{"formula": "rhombohedral Cd₃ZnS₂Se₂", "sg": "R3̄m", "xc": "r2SCAN", "remark": "doubtful", "N(E) within ~0.2 eV of E_F [states/eV per atom]": 0.085}
{"formula": "tetragonal MgY₃Sn₂", "sg": "P4/mmm", "case": "on the lattice of MgY3Ga2", "xc": "HSE06", "N(E) within ~0.2 eV of E_F [states/eV per atom]": 0.413, "C11 [GPa]": 74.76, "C12 [GPa]": 98.61, "C13 [GPa]": 73.94, "C33 [GPa]": 112.7, "C44 [GPa]": 21.21}
{"formula": "orthorhombic IrCuAl", "sg": "Imma", "xc": "PBEsol", "N(E) within ~0.2 eV of E_F [states/eV per atom]": 0.437}
{"formula": "rhombohedral MgZnPt₃Si", "sg": "R3m", "xc": "HSE06", "remark": "doubtful", "N(E) within ~0.2 eV of E_F [states/eV per atom]": 0.139}
{"formula": "Lu3SiN", "sg": "Cmcm", "xc": "MS-B86bl", "N(E) within ~0.2 eV of E_F [states/eV per atom]": 0.728}
{"formula": "hexagonal Sn₆CuTeSe", "sg": "P6̄", "xc": "r2SCAN+SOC", "N(E) within ~0.2 eV of E_F [states/eV per atom]": 0.451}
{"formula": "AlB4NP4", "sg": "R3m", "case": "at 5 GPa", "xc": "LDA", "N(E) within ~0.2 eV of E_F [states/eV per atom]": 0.172}
{"formula": "rhombohedral TaWCo₃Cu", "sg": "R3m", "xc": "AM05", "remark": "doubtful: the result may owe much to the strain of another method's geometry", "N(E) within ~0.2 eV of E_F [states/eV per atom]": 1.640, "spin polarization around the Fermi energy [%]": -18.31, "maximum site-projected spin moment [Bohr magnetons]": 0.495}
{"formula": "trigonal CoAgAl", "sg": "P3m1", "xc": "r2SCAN", "N(E) within ~0.2 eV of E_F [states/eV per atom]": 0.514, "spin polarization around the Fermi energy [%]": -38.47, "maximum site-projected spin moment [Bohr magnetons]": 2.088}
{"formula": "rhombohedral Cu₂Cd₂PSb", "sg": "R3m", "xc": "LDA", "N(E) within ~0.2 eV of E_F [states/eV per atom]": 0.269}
{"formula": "tetragonal TaPt₄Ni₄", "sg": "I4/mmm", "xc": "AM05", "N(E) within ~0.2 eV of E_F [states/eV per atom]": 1.171, "spin polarization around the Fermi energy [%]": -23.62, "maximum site-projected spin moment [Bohr magnetons]": 0.203}
{"formula": "trigonal TiV₃In₂B₂", "sg": "P3m1", "case": "on the lattice of TiV3In2C2", "xc": "MVS", "N(E) within ~0.2 eV of E_F [states/eV per atom]": 0.461}
{"formula": "tetragonal Mo₂CrPdN", "sg": "P4/mmm", "xc": "WC", "N(E) within ~0.2 eV of E_F [states/eV per atom]": 0.956, "spin polarization around the Fermi energy [%]": 1.66, "maximum site-projected spin moment [Bohr magnetons]": 0.596}
{"formula": "WSnSeS₃", "case": "atomically thin sheet", "xc": "PBEsol", "N(E) within ~0.2 eV of E_F [states/eV per atom]": 0.233}
{"formula": "bcc Fe", "sg": "Im3̄m", "xc": "PBEsol", "N(E) within ~0.2 eV of E_F [states/eV per atom]": 0.954, "avg. Fermi velocity v_F [10⁵ m/s]": 4.169, "spin polarization around the Fermi energy [%]": 43.90, "G_VRH [GPa]": 104.7, "VRH Young's modulus [GPa]": 272.1, "C11 [GPa]": 330.0, "expt.": "shear modulus = 80.26 GPa (298 K, 99.9% Fe), Young's modulus = 210 GPa (99% Fe), C11 = 234 GPa (single crystal, 300 K)"}
{"formula": "orthorhombic W₄IrPt₃", "sg": "Fmm2", "case": "+1.6% uniaxial strain along [010], other dimensions held", "xc": "PBEsol", "N(E) within ~0.2 eV of E_F [states/eV per atom]": 0.582, "E_strained − E_unstrained [meV per atom]": 7.738, "uniaxial stress σ (positive in tension) [GPa]": 10.09}
{"formula": "Mg4CuGa", "sg": "I422", "case": "at 4 GPa", "xc": "r2SCAN", "N(E) within ~0.2 eV of E_F [states/eV per atom]": 0.333}
{"formula": "trigonal MoSn₂S₂Se₄", "sg": "P3m1", "xc": "LDA", "N(E) within ~0.2 eV of E_F [states/eV per atom]": 0.215}
{"formula": "monoclinic SbP", "sg": "C2/m", "case": "at 0.5 GPa", "xc": "rSCAN", "N(E) within ~0.2 eV of E_F [states/eV per atom]": 0.208, "avg. Fermi velocity v_F [10⁵ m/s]": 10.54}
{"formula": "monoclinic SrLaGa₈", "sg": "C2/m", "case": "+1% biaxial strain in the (001) plane", "xc": "PBEsol", "N(E) within ~0.2 eV of E_F [states/eV per atom]": 0.328, "E_strained − E_unstrained [meV per atom]": 1.251, "mean biaxial stress (tension positive) [GPa]": 0.815}
{"formula": "rhombohedral Na₂Hg₂CaBi₂", "sg": "R3̄m", "case": "-2% biaxial strain in the (0001) plane", "xc": "r2SCAN", "N(E) within ~0.2 eV of E_F [states/eV per atom]": 0.357, "E_strained − E_unstrained [meV per atom]": 4.829, "mean biaxial stress (tension positive) [GPa]": -1.183}
{"formula": "tetragonal Nb₅V₂", "sg": "I4/mmm", "xc": "LDA", "N(E) within ~0.2 eV of E_F [states/eV per atom]": 1.549}
{"formula": "tetragonal BaAuSn₃", "sg": "I4mm", "case": "-1% biaxial strain in the (001) plane", "xc": "HSE06", "N(E) within ~0.2 eV of E_F [states/eV per atom]": 0.201}
{"formula": "orthorhombic Zr₃Ga₅", "sg": "Pmmm", "case": "on the lattice of Ti3Ga5", "xc": "r2SCAN", "N(E) within ~0.2 eV of E_F [states/eV per atom]": 0.362}
{"formula": "rhombohedral Fe₂Co₂Pd₃", "sg": "R3m", "xc": "r2SCAN", "N(E) within ~0.2 eV of E_F [states/eV per atom]": 0.643, "spin polarization around the Fermi energy [%]": -53.88, "maximum site-projected spin moment [Bohr magnetons]": 3.176}
{"formula": "trigonal Zr₃Se₂Te₄", "sg": "P3̄m1", "xc": "WC", "N(E) within ~0.2 eV of E_F [states/eV per atom]": 0.308}
{"formula": "Ga4NAs3", "sg": "Cm", "case": "+0.75% shear strain between [010] and [100]", "xc": "MS0", "N(E) within ~0.2 eV of E_F [states/eV per atom]": 0.034}
{"formula": "orthorhombic SrPdSi₂", "sg": "Cmcm", "xc": "MS1", "N(E) within ~0.2 eV of E_F [states/eV per atom]": 0.401}
{"formula": "hexagonal SrAgSn", "sg": "P6̄m2", "xc": "LDA", "N(E) within ~0.2 eV of E_F [states/eV per atom]": 0.269}
{"formula": "tetragonal MnFeGe₂", "sg": "P4/mmm", "xc": "PBEsol+SOC", "N(E) within ~0.2 eV of E_F [states/eV per atom]": 0.775, "maximum site-projected spin moment [Bohr magnetons]": 0.836, "highest atom-resolved orbital moment m_L in absolute value [Bohr magnetons]": 0.015}
{"formula": "WAs", "sg": "I41md", "case": "on the lattice of TaAs", "xc": "PBEsol", "N(E) within ~0.2 eV of E_F [states/eV per atom]": 0.691, "avg. Fermi velocity v_F [10⁵ m/s]": 3.802}
{"formula": "Hf2ScN", "sg": "P63/mmc", "case": "-3% biaxial strain in the (10-10) plane", "xc": "r2SCAN", "N(E) within ~0.2 eV of E_F [states/eV per atom]": 0.811, "mean biaxial stress (tension positive) [GPa]": -9.394}